{"formula": "am-InGaZnO₄", "case": "O atom (neighbours Ga at 1.83 Å (which has 4 O), In at 2.11 Å (6 O), In at 2.18 Å (6 O), In at 2.27 Å (6 O)), quenched structure 5, no defects, broadening of 1 eV, energy axis shifted so the ZnO peak matches experiment", "xc": "r²SCAN with a full core hole", "remark": "such values missed their lab check; a learned potential made the glass", "leading-edge position of the O K-edge XAS at σ_abs = 0.25 Mb [eV]": 532.52, "normalized first moment of the O K-edge XAS spectrum over 528–548 eV [eV]": 538.67, "location of the 1st of 2 maxima in the O K-edge absorption cross-section [eV]": 533.9, "energy of the 2nd of 2 peaks in the O K-edge XANES [eV]": 538.1}